DFT results

compound; case; theory; remark; Ru 3d5/2 BE (vs. EF, one-point calibration to experiment) [eV]; Ru 3d5/2 BE shift from the substrate signal [eV]; Ru 3d5/2 CLS in the initial-state approximation, relative to the substrate peak [eV]; final-state term of ΔEB(Ru 3d5/2) relative to the substrate peak [eV]
pristine Ru(0001); "surface Ru atom (bonded to 9 Ru, and to 2 C of the adsorbate; 0.2 Å above the adsorbate-free surface's top heavy atom) beside intact adsorbed CoCp(CO)2, 0.99 nm⁻² coverage"; r2SCAN ΔSCF on r2SCAN+rVV10 geometries; "its lab check passed, but had no case like this; at best metastable, as a reacted form is lower"; 279.73; -0.26; -0.25; -0.01